Compound  Space group  Case  Functional  Result  measured
La6AsS5  C2/m  -  r²SCAN+rVV10  elastic constant (C46) 29.7 GPa  -
VTaC2  R-3m  -  r2SCAN  colour CIELAB (L*) 73; colour CIELAB (a*) 1; colour CIELAB (b*) 5; colour CIELAB (C*) 5  -
Ga2IrMg6  P-62m  -  r2SCAN  formation energy -0.25 eV per atom  -
VTl2HCl6  P21/c  -  r²SCAN+U+rVV10  hole mass (at 10° from a) 2.4 m_e; hole mass (along b) 4.1 m_e; hole mass (at 10° from the normal to the ab plane) 6.6 m_e  -
IrSb2  Pnnm  -  r2SCAN  shear modulus 60.1 GPa; Young's modulus 156 GPa; Poisson ratio 0.29; density 10.6 g/cm³; hydrostatic bulk modulus 122 GPa; universal anisotropy index 2.7  IrSb2 (P21/c): density = 10.98 g/cm³ (300 K)
Sr2PtCu3Sn4  P-4m2  -  r2SCAN  formation energy -0.47 eV per atom  -
Ni2Ca3Sr  C2/m  -  r²SCAN+rVV10  bulk modulus 21 GPa  -
AlRu2Y6  Immm  99Ru Mössbauer spectrum  r2SCAN  mean isomer shift against Ru metal 0.20 mm/s  -
SnRhFeTi  F-43m  -  r2SCAN  sizes of spin moments (with spin-orbit coupling, Fe) 2.20 μB  -
MoBaF6  P-1  -  r²SCAN+U  elastic constant (C24) 0.6 GPa; elastic constant (C25) 6.0 GPa; elastic constant (C26) -0.1 GPa; elastic constant (C34) 5.1 GPa; elastic constant (C35) 2.0 GPa; elastic constant (C36) 6.3 GPa  -
CsTcF6  R-3m  -  r2SCAN  nearest neighbours (Tc–F) 1.88 Å; nearest neighbours (Cs–F) 3.11 Å  -
In2Ir3La5  I213  -  r2SCAN  nearest neighbours (Ir–In) 2.83 Å; nearest neighbours (La–Ir) 2.90 Å  -